First-principles data

formula & space group & case & theory & remark & result \\
\hline
triiron aluminide (Fe$_3$Al) & P6$_3$/mmc & - & GGA-PBEsol & - & mean atomic volume 11.6 Å3/atom \\
NbVAu$_{10}$ & C2/m & - & AM05 & not the ground state; doubtful: it includes the strain energy of another functional's geometry & enthalpy of mixing ΔH$_{mix}$ from the Cmmm end members NbAu$_5$ and VAu$_5$ 0.781 meV per atom \\
MgInAlTe4 & I-4 & Hf substituting for In, 1 in 5 & MS1 & doubtful: it includes the strain energy of another functional's geometry & substitution energy E$_{sub}$ 0.58 eV \\
Nb$_4$W$_3$C$_3$N$_4$ & P3m1 & Zr$_\text{W}$ center (site 3 of 3), 8.33% Zr & GGA-PBEsol & - & density of states within about 0.4 eV of the Fermi energy 0.236 states/eV per atom \\
YNi$_4$Sb$_2$(100) & P4$_2$/mnm & 7.4 Å film & HSE & doubtful: it includes the strain energy of another functional's geometry & surface energy 1.41 J/m2 \\
SrCa$_4$Mg & - & (110) slab, about 8 Å thick (on the ordered crystal's own axes), with La for the outermost Ca & GGA-PBEsol & - & WF 2.91 eV \\
Mg$_2$PbMnO$_6$ & R3 & Ta$_\text{Pb}$ center, 1 in 4 & GGA-PBEsol & - & total spin moment per cell 11 Bohr magnetons; maximum site-projected spin moment 2.372 Bohr magnetons \\
Cd4ZnSSe4 & Imm2 & - & HSE & - & calculated band gap 1.68 eV \\
Y$_3$Au$_2$Zn & - & (110) slab, about 13 Å thick, with Cu for the outermost Au & r²SCAN & - & WF 3.37 eV \\
Co$_3$PtNi$_2$ & - & (001) slab, about 10 Å thick, with Cu for the outermost Co & r²SCAN & - & total magnetic moment per atom 0.93 Bohr magnetons per atom \\
YV2Al4 & I4/mmm & neutral Y vacancy, 28-atom cell, from the pure elements & optPBE-vdW & doubtful: it includes the strain energy of another functional's geometry & formation energy E$_f$ 2.17 eV \\
kyanite (Al$_2$SiO$_5$) & - & In$_\text{Si}$ center (site 1 of 2), 1 in 4 & rSCAN & - & total spin moment per cell 1 Bohr magnetons; maximum site-projected spin moment 0.413 Bohr magnetons \\
Ti$_2$MnIr$_2$CuGa$_2$ & P$\bar{4}$m2 & - & rev-vdW-DF2 & - & density of states within about 0.4 eV of the Fermi energy 0.384 states/eV per atom \\
Pd$_3$InSn$_2$ & C2/m & Cd$_\text{In}$ center, 1 in 6 & OFR2 & - & density of states within about 0.4 eV of the Fermi energy 0.443 states/eV per atom \\
defect wurtzite HC$_2$N$_3$(110) & - & 11.6 Å film & optB86b-vdW & - & conduction band minimum below the vacuum level 3.66 eV \\
MgAu$_2$F$_8$ & C2/m & O$_\text{F}$ center (site 1 of 3), 1 in 24 & r2SCAN+D3(BJ) & - & total spin moment per cell 1 Bohr magnetons; maximum site-projected spin moment 0.766 Bohr magnetons \\
AgCuO2 & P63/mmc & neutral Ag vacancy, 32-atom cell & r²SCAN & - & density of states within about 0.4 eV of the Fermi energy 0.298 states/eV per atom; spin polarization near the Fermi level 71.59 %; total spin moment per cell 14.98 Bohr magnetons; maximum site-projected spin moment 0.967 Bohr magnetons \\
TaCoTe$_5$ & Cmcm & freestanding sheet, 1 layer & MS-B86bl & - & density of states within about 0.2 eV of the Fermi energy 0.490 states/eV per atom \\
Al3P2As & P21 & C substituting for P (site 2 of 2), 1 in 16 & r²SCAN & - & a-axis length 3.869 angstrom; b-axis lattice constant 6.383 angstrom; unit-cell parameter c 10.30 angstrom; average of the 4 shortest interatomic distances from the doping site 2.005 angstrom; ΔV/V (per-atom volumes) -2.222 % \\
CrB4 & Pnnm & (001) surface, 7.1 Å film & r²SCAN & - & total magnetic moment per atom 0.15 Bohr magnetons per atom \\
Si$_2$AsNO & P2$_1$ & - & DFT-LDA & - & mean atomic volume 15.1 Å3/atom \\
CaMgIn & P31m & neutral Ar$_\text{i}$ center, 27-atom cell & BEEF-vdW & - & density of states within about 0.4 eV of the Fermi energy 0.510 states/eV per atom \\
SrV$_2$O$_5$ & Pmmn & - & r²SCAN & - & a-axis length 3.706 angstrom; b-axis lattice constant 11.20 angstrom; unit-cell parameter c 5.124 angstrom \\
Sc$_3$Ga$_3$Al$_2$N$_8$ & P$\bar{4}$ & neutral V$_\text{Al}$ center (site 1 of 2), 32-atom cell, from the pure elements & AM05 & doubtful: it includes the strain energy of another functional's geometry & formation energy E$_f$ 8.83 eV \\